Computed values

amorphous gallium zinc oxide with an atomic Ga:Zn ratio of 1:2, O atom (bonded to 1 Ga and 2 Zn; 2.70 Å from the defect) at interstitial H (charge -1; as a hydroxyl; nearest metals Zn at 2.4 Å, Ga at 2.5 Å, Zn at 2.5 Å, Zn at 2.5 Å and Ga at 3.0 Å) by r²SCAN (remark: not checked against measurements; a learned potential made the glass; metals trap two of the electrons, and in HSE06 such forms are almost never as stable as charge +1; without the cell's charged background, about 0.2 eV higher per unit of positive charge; with the core hole its sign may differ) → initial-state O 1s core-level shift (CLS) from the mean O binding energy in the defect-free film -0.34 eV, defect-induced initial-state shift in the O 1s binding energy of the same atom 0.17 eV
a-InGaZnO (In:Ga:Zn = 3:1:2), O atom (bonded to 3 In; 3.44 Å from the defect) at an O vacancy holding two H (charge +2; as one H on metal and a hydroxyl; the missing O was bonded to 2 In and 1 Ga; nearest metals In at 2.1 Å, In at 2.4 Å, Ga at 2.4 Å, Ga at 3.2 Å and Zn at 3.5 Å) by r²SCAN (remark: not checked against measurements; a learned potential made the glass; without the cell's charged background, about 0.2 eV higher per unit of positive charge; with the core hole its sign may differ) → initial-state O 1s core-level shift (CLS) from the mean O binding energy in the defect-free film -0.38 eV, defect-induced initial-state shift in the O 1s binding energy of the same atom 0.03 eV